RPBE gives a single Ru adatom on Cu(100) with 0.25 ML Co substituted into the top layer (remark: not checked against measurements; the added element's arrangement is assumed) a barrier for replacement of a surface-layer atom by the adatom (exchange process) of 0.562 eV.